First-principles data

Compound  System  Method  Remark  Electron transfer to the electrode from the defect (QTAIM/Bader), number of electrons  qB(Ti), the net Bader charge [e]
Ti on Hf's site in a stack of monoclinic HfO2(001) between TiN(111) electrodes  at interface 1, 2.8 Å from the electrode's outer plane, bonded to 6 O, 6.3×10¹³ per cm²  PBEsol  one site in one model  -0.14  1.86